DFT results

the elementary step MoO(CH3)Cl2* + * → Mo(CH3)Cl2* + O* on Mo(110) was studied in harmonic transition-state theory on RPBE//rev-vdW-DF2 (remark: a bond is so stretched that an adsorbate may be little more than its pieces; an earlier saddle may be higher; further bonds break past the saddle), where its log10 of the forward rate constant in s⁻¹ (200 °C) equals 10.4, its log10 of the forward rate constant in s⁻¹ (300 °C) equals 10.9 and its log10 of the forward rate constant in s⁻¹ (400 °C) equals 11.2.